Computed values

[G0W0@HSE06] SrPdZrSe3 (space group Cmcm), start: HSE06: lowest direct HSE06+G0W0 bandgap = 0.30 eV, minimum direct gap minus fundamental gap (G0W0 on HSE06) = 0.00 eV
[G0W0@HSE06] Rb2Pb(TeO3)2 (space group R-3m): lowest direct HSE06+G0W0 bandgap = 5.24 eV, minimum direct gap minus fundamental gap (G0W0 on HSE06) = 0.46 eV